Computed values

At the optB88-vdW//rev-vdW-DF2 level, Al(CH3)3 adsorbed on Al-terminated RuAl(100) precovered with 1.9 dmbd per nm² (1.61 nm² cell, dmbd: 2,3-dimethylbutadiene) (remark: the same calculation in rev-vdW-DF2 missed its lab check on clean surfaces) shows a ΔE_ads (negative for stable adsorption) of -1.19 eV.
According to LAK on r2SCAN geometries, an O atom (bonded to 2 In and 2 Zn at 1.90 to 2.24 Å) in amorphous In-Ga-Zn-O (In:Ga:Zn = 1:1:2) (quenched, defect-free, sample ID 8) (remark: such values missed their lab check; a learned potential made the glass) has a ¹⁷O quadrupolar coupling constant C_Q of 2.32 MHz.
At the RPBE//rev-vdW-DF2 level, the reaction Co(CO)₃(NO)* → Co(CO)₂(NO)* + CO* on the Co/Si termination of CoSi(100) precovered by H at 12.8 per nm² (in-plane cell area 1.17 nm²) (remark: the layer rearranges into a higher form than its reference, and a lower one may exist; an adsorbed state may be short-lived; it may split as it lands; the barrier may be far too high, as the top wasn't joined to the reactant; no saddle, as the path falls straight to the products; the reactant is unbound in this method, so this means little) shows an activation energy along the proposed path, from the adsorbed reactant of 0.23 eV.
At the RPBE on r2SCAN+rVV10 geometries level, a short-circuited TiN(111)/Hf₀.₅Zr₀.₅O₂(001)/TiN(111) capacitor with a polar Pca2_1 film and Ti-terminated electrodes (thickness 8 cation planes, ordered alloy, rock-salt TiN strained to the film's in-plane lattice, abrupt single-domain, P relative to the cubic fluorite reference, Ta in place of the metal of the top interface's first electrode plane, P oriented away from the top interface) (remark: not checked against measurements; the film became distorted at an interface; the reference film became distorted at an interface) shows a top-interface electron Schottky barrier shift with respect to the unmodified interface of 0.04 eV.
At the r2SCAN+rVV10 level, the band of the bend of OH bonded to Hf and Si (one mode per cell) at the reacting site after the step Hf-O-H* + Hf(NMe2)4 → Hf-O-Hf(NMe2)3* + HNMe2 (earlier: HfCl4 binds at O-H and loses Cl as HCl, then H2O replaces the grafted group's Cl with OH, releasing HCl (three times)) on α-cristobalite SiO2(101) with 4.9 single silanols per nm² (1.6 nm² cell) (remark: such values missed their lab check in r2SCAN+rVV10; the product may have lower forms) shows a harmonic frequency of 999 cm^-1.
At the harmonic transition-state theory on RPBE//rev-vdW-DF2 level, the dissociation of adsorbed SiH₃CH₃ into adsorbed CH₃ and SiH₃ on the Si-terminated NiSi₂(111) surface precovered with 15.6 silicon atoms per nm² (in-plane cell area 1.15 nm²) (remark: the reactant is unbound in this method, so this means little) shows a log10(k1/s⁻¹), forward step, T = 200 °C of -10.1, a log10(k1/s⁻¹), forward step, T = 300 °C of -6.3 and a log10(k1/s⁻¹), forward step, T = 400 °C of -3.7.
According to CCSD(T)//ωB97X-D3(BJ), the electron-impact fragmentation of WOF₄(AsH₃) gas into the cation WOF₃(AsH₃)⁺ and the atomic anion F⁻ (remark: not checked against measurements; some of this molecule's thresholds have a large triples correction) has a 0 K thermochemical threshold energy of 9.29 eV.
According to DFT (r2SCAN), the P21/c monoclinic phase of Hf₀.₅Zr₀.₅O₂ with Ba dopants on 3.12% of cation sites and W co-dopants on 3.12% (σ = 0, single SQS configuration, Hf₁₅Zr₁₅BaWO₆₄) (remark: not checked against measurements) has a mean optical dielectric constant of 4.79.
According to r2SCAN with a full core hole, an O atom (neighbours Ga at 1.89 Å (which has 4 O), Ga at 1.94 Å (4 O), In at 2.39 Å (6 O); 3.24 Å from the defect) at an O vacancy (charge 0; the missing O was bonded to 1 In and 2 Ga; nearest metals In at 1.7 Å, Ga at 1.8 Å, Ga at 2.5 Å, Ga at 3.3 Å and In at 3.4 Å) in amorphous In-Ga-O with In:Ga = 2:1 (remark: such values missed their lab check; a learned potential made the glass; includes a lasting rearrangement of the glass) has an O K-edge XANES onset shift (same atom, with defect minus without) of 0.38 eV and an O K-edge XANES centroid shift (same atom, with defect minus without) of -0.29 eV.
At the rev-vdW-DF2 level, an ordered monolayer of the amine C8H19N (R-NH2 → RNH2*, R = octyl) on unmodified AlN (10-10) surface (2.59 × 10¹⁴ molecules/cm², 2 per cell) (remark: protons moved, so the layer isn't quite the equation's product) shows a number of gauche dihedrals in the tail chains of 0 per cell, an average number of bonds to the surface of 1.5 per molecule and a mean molecule–substrate nitrogen–aluminum bond distance of 1.99 Å.
At the ωB97X-D3(BJ) level, the product complex of the gas-phase ligand exchange InF3 + Ga(CH3)3 → In(CH3)F2 + Ga(CH3)2F (singlet) shows a d(Ga–F) for the bond formed by the reaction of 1.97 Å and a Mayer bond order of the new Ga–F bond made by the reaction of 0.46.
At the ωB97M-V/SMD//B3LYP-D4 level, the aqueous cleavage of the Ta-O bond of TaO(OH)2-OTaO(OH)2 (a cluster model of Ta2O5) by water (helped by NH3) (3 further explicit waters, etchant at 1 mol/L, hydrolysis) (remark: this method missed its lab check; rough, as its top isn't a saddle; the metal has fewer neighbors than in many solids, so may react far more easily than its film; the metal may hold too few waters; ωB97M-V's barriers on metals are below measured ones; forms with a further bridge, which can be much lower, were left out) shows an overall free-energy barrier ΔG‡ (25 °C, largest climb from the reactants or any earlier minimum) of 66.2 kJ mol⁻¹ and a log10 of the Eyring rate constant per bond (s⁻¹) at 25 °C and 1 M etchant of 1.2.